Calculated properties

Formula & Symmetry & System & Functional & Result \\
\hline
Nb3SnC & Cmcm & - & DFT (r2SCAN) & lattice constant a 3.307 angstrom; lattice constant b 11.44 angstrom; c-axis length 8.623 angstrom; volumetric mass density 8.337 g/cc; average nearest-neighbor distance 2.331 angstrom; shortest Nb–X distance (X in the first shell) 2.189 angstrom \\
Sn$_{2}$NbS$_{4}$Se$_{2}$ & P3m1 & lattice parameters set to NbMo$_{2}$S$_{4}$Se$_{2}$ values & DFT (LDA) & calculated E$_{gap}$ 0.00 eV \\